Calculated properties

## SiH3CH3 adsorbed on Si-terminated NbSi2(10-12) precovered with 3.9 N(CH3)2 per nm², 1.53 nm² cell
rev-vdW-DF2 results
remark: an adsorbed state may be short-lived
C-H bond length within the adsorbate: 1.10 Å
C-Si bond length within the adsorbate: 1.88 Å
longest Si-H bond length within the adsorbate: 1.50 Å